DFT results

formula; symmetry; system; theory; remark; result
bare Ir(111); -; ordered monolayer of the phosphonic acid C12H27O3P (R-PO(OH)2 → RPO3* + H2, R = dodecyl), 3.93 molecules per nm², 1 per cell; BEEF-vdW on rev-vdW-DF2 geometries; not checked against measurements; work function Φ of the uncoated substrate 5.71 eV
amorphous Ga-Zn oxide (Ga:Zn = 1:5); -; O atom (neighbours Ga at 1.86 Å (which has 5 O), Ga at 1.90 Å (4 O), Zn at 2.04 Å (4 O), Zn at 2.17 Å (4 O)), defect-free, quenched sample 6, 1 eV broadening, energy scale calibrated to ZnO's measured peak; LAK with a full core hole on r²SCAN geometries; "such values missed their lab check; a learned potential made the glass"; "O K-edge onset energy (σ = 0.25 Mb) 532.79 eV; center of mass of the O K-edge XAS spectrum between 528 and 548 eV 538.73 eV; position of the 1st of 3 absorption peaks at the O K edge 535.0 eV; photon energy of O K-edge absorption peak 2 of 3 540.2 eV; O K-edge XANES peak position (peak 3 of 3) 542.4 eV"
Cu2Al3; P-3m1, #164; suspended 0.56 nm diameter [2-1-10]-oriented nanowire, 7 atoms per unit cell, composition Al4Cu3, T = 300 K, transport along the wire axis; PBEsol on rescaled r²SCAN geometries; not checked against measurements; "Sharvin conductance 2.65 G₀; ballistic conductance per unit cross-sectional area 0.828 ×10¹⁵ S/m²; ballistic conductance per unit area relative to bulk 1.43; conductivity normalised by its bulk value at the same constant τ 1.35"
W-O hydrolysis step in acidic wet etching of WO3 (modeled by the WO2(OH)-OWO2OH cluster) with aqueous H3O⁺; -; microsolvated by 4 additional H2O, c(etchant) = 1 mol/L, bond hydrolysis; ωB97M-V/SMD//B3LYP-D4; "this method missed its lab check; the vibrations don't confirm a saddle; includes the metal's uptake of water; the metal may hold too few waters; forms with a further bridge, which can be much lower, were left out"; ΔG‡ (W–O cleavage, 25 °C, vs. separated reactants) 7.9 kJ/mol